Simulation summary

[detailed balance with unit sticking on optB88-vdW//rev-vdW-DF2] RhF3/Rh(111) adsorption system (remark: the same calculation in rev-vdW-DF2 missed its lab check on binding energies; some starts fell apart, so it may be short-lived): log10 of the desorption rate constant in s⁻¹ (200 °C) = -21.3, log10 of the desorption rate constant in s⁻¹ (300 °C) = -14.5, log10 of the desorption rate constant in s⁻¹ (400 °C) = -9.8
[detailed balance with unit sticking on optB88-vdW//rev-vdW-DF2] Al(CH3CH(CH2)CH3)2Cl surface species on the (Al,Rh)-terminated RhAl(110) facet (remark: the same calculation in rev-vdW-DF2 missed its lab check on binding energies; an adsorbate has partly split): log10 of the desorption rate constant in s⁻¹ (200 °C) = -4.3, log10 of the desorption rate constant in s⁻¹ (300 °C) = -0.3, log10 of the desorption rate constant in s⁻¹ (400 °C) = 2.5
[detailed balance with unit sticking on r2SCAN+rVV10//rev-vdW-DF2] SiH3N(C(CH3)(NCH(CH3)2))(CH(CH3)2) on a NiSi(111) surface with Ni and Si atoms in its terminating layer (remark: the same calculation in rev-vdW-DF2 missed its lab check on binding energies): log10 of the desorption rate constant in s⁻¹ (200 °C) = 3.9, log10 of the desorption rate constant in s⁻¹ (300 °C) = 6.7, log10 of the desorption rate constant in s⁻¹ (400 °C) = 8.5
[detailed balance with unit sticking on rev-vdW-DF2] Al(acac)Cl2 adsorbed on Al/Ir-terminated IrAl(110), acac: acetylacetonate (remark: this method missed its lab check on binding energies; some starts fell apart, so it may be short-lived): log10 of the desorption rate constant in s⁻¹ (200 °C) = 1.9, log10 of the desorption rate constant in s⁻¹ (300 °C) = 5.2, log10 of the desorption rate constant in s⁻¹ (400 °C) = 7.5